DFT results

TaNbWAl (space group P4mm, #99) (periodic 3/3 multilayer) was studied in r2SCAN, where its D(E) averaged from about 0.4 eV below to about 0.4 eV above EF equals 0.591 states/eV per atom.
HfSb2 (space group P4/nmm) was studied in r2SCAN, where its bulk elastic modulus equals 93 GPa.